DFT results

formula	symmetry	case	theory	remark	result
Sb₃AsSe₃	R3m, no. 160	uniaxial [11̄00] strain of -1.2%	LDA	doubtful	harmonic average of the effective mass of holes over crystal directions 0.682 mₑ
LiMgF₃	Pm3̄m, no. 221	-	LDA	-	lowest optical-branch frequency at the BZ center (negative for an imaginary mode) -227.5 cm-1; average electronic part of the relative permittivity 2.424; static refractive index n(0) averaged over directions 1.557; ne − no 0.000